* monoclinic HfO$_{2}$ in #14, substitutional carbon impurity at the oxygen site neighboring a substitutional carbon impurity at the oxygen site, lowest-energy configuration for each charge state: r²SCAN (remark: the supercell may bias an open shell's anisotropy; not checked against measurements) P$_{min}$ (q = +1, E$_{F}$ at VBM), lowest principal value of the elastic dipole tensor P$_{ij}$ (P > 0 for expansion) -2.1 eV, intermediate principal value of the elastic dipole tensor (positive = expansive) for charge state +1, Fermi level at the VBM 1.7 eV, most positive principal value of the elastic dipole tensor for charge state +1, Fermi level pinned at the VBM (positive for an expansive defect) 8.0 eV